Calculations on MgVO3 (space group Cmcm) with DFT-PBEsol (remark: doubtful) yield a mean electron effective mass of 2.15 m_e. Calculations on W2S3Se (space group Cm, No. 8) (+2.4% biaxial strain in the (100) plane, other dimensions held) with rev-vdW-DF2 (remark: doubtful) yield a mean electron effective mass of 0.46 m_e. Calculations on Zn2CdHgSe4 (space group I-42m, No. 121) with DFT-HSE06 yield a mean electron effective mass of 0.10 m_e. With DFT (LDA), we obtain for Cu2GaAlO4 (space group P-3m1, No. 164) a mean electron effective mass of 0.55 m_e. Calculations on Na2HgBr4 (space group Cmmm, No. 65) with BEEF-vdW yield a mean electron effective mass of 0.43 m_e. With DFT-PBEsol, we obtain for InAl5P2As4 (space group P3m1) (at 1.5 GPa) a mean electron effective mass of 0.34 m_e. With DFT (LDA), we obtain for C4MnNS5 (space group C2/c, No. 15) a mean electron effective mass of 2.09 m_e. Calculations on ZnAt2 (space group P6_3mc, No. 186) with rev-vdW-DF2 (remark: doubtful) yield a mean electron effective mass of 0.31 m_e. With r²SCAN+D3(BJ)-ATM, we obtain for MgGeO3 (space group Pbca) (-2.25% biaxial strain in the (001) plane, other dimensions held) a mean electron effective mass of 0.40 m_e. With DFT-PBEsol, we obtain for Pb4SrTe5 (space group R-3m, No. 166) (+1.6% biaxial strain in the (0001) plane, other dimensions held) a mean electron effective mass of 0.16 m_e. Calculations on Ag2AlBSe4 (space group I-4, No. 82) with r²SCAN-L yield a mean electron effective mass of 0.16 m_e. With rev-vdW-DF2, we obtain for SnGeSSe (space group Pm, No. 6) a mean electron effective mass of 0.25 m_e. With GLLB-SC, we obtain for beta-Li3N (+4.5% shear strain between [11-20] and [1-100]) a mean electron effective mass of 0.43 m_e. With SCAN+rVV10, we obtain for IrTeF (space group P3m1) a mean electron effective mass of 0.98 m_e. With DFT-r2SCAN, we obtain for In4Al3P6Sb (space group R3m) a mean electron effective mass of 0.13 m_e. Calculations on CsAu (space group Pm-3m, No. 221) (at 4 GPa) with WC yield a mean electron effective mass of 0.16 m_e. With r²SCAN+D3(BJ), we obtain for BeTe (space group P-3m1, No. 164) a mean electron effective mass of 0.36 m_e. With DFT-PBEsol, we obtain for BeCdSiO4 (space group I-4) a mean electron effective mass of 0.41 m_e. With DFT-r2SCAN, we obtain for monoclinic AlNbO4 (space group C2/m, No. 12) (+4.5% shear strain between [100] and [010]) (remark: doubtful) a mean electron effective mass of 1.38 m_e. Calculations on Al2Ga3N3As2 (space group C2, No. 5) (-3% biaxial strain in the (001) plane) with DFT-HSE06 yield a mean electron effective mass of 0.31 m_e. With DFT-PBEsol, we obtain for MgZnO2 (space group P3m1) (-3% uniaxial strain along [11-20]) a mean electron effective mass of 0.25 m_e. Calculations on C5H8S3 (space group C2/c) with HSE06+D3 yield a mean electron effective mass of 2.32 m_e. Calculations on C12H9NOS2 (space group P2_1/c, No. 14) with rVV10 (remark: doubtful: the cell isn't fully relaxed) yield a mean electron effective mass of 3.48 m_e. Calculations on IrTeBr (space group C2/m) with DFT (LDA) yield a mean electron effective mass of 0.39 m_e.